According to HSE06 on r2SCAN geometries, an O atom (bonded to 2 Ga and 1 Zn at 1.83 to 2.00 Å) in low-density a-InGaZnO4 (ρ = 5.53 g/cm³) (quenched, defect-free, sample ID 8) (remark: such values missed their lab check; a learned potential made the glass) has a ¹⁷O quadrupolar coupling constant C_Q of 5.59 MHz. According to LAK on r2SCAN geometries, an O atom (bonded to 3 Ga; 3.84 Å from the defect) at an O vacancy (charge 0; the missing O was bonded to 2 Ga and 2 Zn; nearest metals Ga at 1.5 Å, Ga at 1.7 Å, Zn at 2.5 Å, Zn at 2.6 Å and Ga at 3.3 Å) in a-GaZnO (Ga:Zn = 5:1) (remark: such values missed their lab check; a learned potential made the glass) has a ¹⁷O quadrupolar coupling constant C_Q of -5.37 MHz. According to HSE06 on r2SCAN geometries, an O atom (bonded to 3 Zn; 2.84 Å from the defect) at an O vacancy holding two H (charge +2; as one H on metal and a hydroxyl; the missing O was bonded to 1 Ga and 3 Zn; nearest metals Ga at 1.8 Å, Zn at 2.1 Å, Zn at 2.3 Å, Zn at 2.8 Å and Zn at 3.3 Å) in a-InGaZnO (In:Ga:Zn = 1:3:6) (remark: such values missed their lab check; a learned potential made the glass; the structure isn't a minimum in HSE06) has a ¹⁷O quadrupolar coupling constant C_Q of 4.09 MHz. At the r²SCAN level, an O atom (bonded to 2 In and 2 Zn; to 3 In and 1 Zn without the defect; 2.13 Å from the defect) at an O vacancy holding one H (charge +1; as H on metal; the missing O was bonded to 2 In and 2 Zn; nearest metals Zn at 1.8 Å, In at 2.1 Å, In at 2.5 Å, Zn at 2.6 Å and In at 3.1 Å) in a-InGaZnO (In:Ga:Zn = 3:1:2) (remark: such values missed their lab check; a learned potential made the glass; the sign means little, as η is near 1) shows a ¹⁷O quadrupolar coupling constant C_Q of -2.46 MHz and a quadrupolar asymmetry of 0.90. According to r²SCAN, an O atom (of a hydroxyl; neighbours Ga at 1.90 Å (which has 4 O), Zn at 2.10 Å (5 O); H at 0.977 Å; 0.98 Å from the defect) at interstitial H (charge -1; as a hydroxyl; nearest metals Ga at 2.3 Å, In at 2.4 Å, In at 2.6 Å, Zn at 2.7 Å and In at 2.7 Å) in a-InGaZnO (In:Ga:Zn = 4:1:1) (remark: such values missed their lab check; a learned potential made the glass; metals trap two of the electrons, and in HSE06 such forms are almost never as stable as charge +1) has a ¹⁷O quadrupolar coupling constant C_Q of -5.91 MHz and a quadrupolar asymmetry of 0.54. According to r2SCAN with semicore states, an O atom (bonded to 2 In and 1 Ga at 1.81 to 2.17 Å) in a-InGaZnO (In:Ga:Zn = 2:2:1) (quenched, defect-free, sample ID 3) (remark: such values missed their lab check; a learned potential made the glass) has a ¹⁷O quadrupolar coupling constant C_Q of 4.13 MHz. At the r²SCAN level, an O atom (bonded to 3 In and 1 Ga; 3.43 Å from the defect) at interstitial H (charge +1; as a hydroxyl; nearest metals Ga at 2.5 Å, Ga at 2.6 Å, Ga at 2.6 Å, In at 2.8 Å and In at 2.9 Å) in a-InGaO (In:Ga = 2:1) (remark: such values missed their lab check; a learned potential made the glass) shows a ¹⁷O quadrupolar coupling constant C_Q of 1.28 MHz and a quadrupolar asymmetry of 0.79. At the LAK on r2SCAN geometries level, an O atom (bonded to 2 In and 2 Zn; 3.38 Å from the defect) at an O vacancy holding one H (charge +1; as H on metal; the missing O was bonded to 1 In and 3 Zn; nearest metals Zn at 1.9 Å, Zn at 2.0 Å, Zn at 2.2 Å, In at 2.4 Å and Zn at 3.0 Å) in a-InZnO (In:Zn = 1:1) (remark: such values missed their lab check; a learned potential made the glass) shows a ¹⁷O quadrupolar coupling constant C_Q of 2.98 MHz.